DFT results

compound; space group; theory; tuned fraction of short-range exact exchange [%]; spread Ω of the Wannier function used in the optimal tuning [Å²]
alpha-CdO₄S; Pmn2₁; an optimally tuned hybrid (PBE-based); 33.1; 0.86